| crystal | space group | case | functional | remark | E_surf [J m⁻²] |
|---|---|---|---|---|---|
| Ag₂CuAl₂ | R3̄m, no. 166 | (101̄1) slab, d_slab = 9.9 Å | EAM (force field) | - | 1.18 |
| PtPd₃ | I4/mmm, no. 139 | (100) slab, d_slab = 7.8 Å | r2SCAN | - | 1.80 |
| Hf4TaN4 | I4/m | (001) surface, 9.1 Å film | HSE06 | doubtful: it includes the strain energy of another functional's geometry | 1.74 |
| La₃As₂S | P3̄m1, no. 164 | (112̄0) slab, d_slab = 12.8 Å | r2SCAN | - | 1.19 |
| PtSeTe | P21/m | (010) surface, 7.8 Å film | AM05 | doubtful: it includes the strain energy of another functional's geometry | 0.94 |
| magnesium orthosilicate (Mg₂SiO₄) | Fddd, no. 70 | (010) slab, d_slab = 4.7 Å | PBEsol | - | 0.72 |
| Ag2Cu3 | I4/mmm | (001) surface, 8.7 Å film | EAM (force field) | - | 0.96 |
| Mg₂Ir₃Sb | P3̄m1, no. 164 | (101̄0) slab, d_slab = 7.7 Å | rev-vdW-DF2 | doubtful: it includes the strain energy of another functional's geometry | 1.71 |
| Rb₂Cu₂ZrS₄ | C2/m, no. 12 | (010) slab, d_slab = 7.6 Å | r2SCAN | - | 0.49 |
| TaMo₆ | I4/mmm, no. 139 | (100) slab, d_slab = 7.9 Å | HISS | doubtful: it includes the strain energy of another functional's geometry | 4.09 |
| CrGe₂ | Pnma, no. 62 | (001) slab, d_slab = 4.1 Å | HSE12 | doubtful: it includes the strain energy of another functional's geometry | 0.42 |
| Ba₄LaO₅ | I4, no. 79 | (100) slab, d_slab = 12.8 Å | WC | doubtful: it includes the strain energy of another functional's geometry | 0.99 |